Mn2NiGa martensite in I-4m2, no. 119 by r2SCAN+rVV10 → D_calc 7.88 g/cm³, E_coh 4.00 eV per atom, D(EF) 0.47 per eV per atom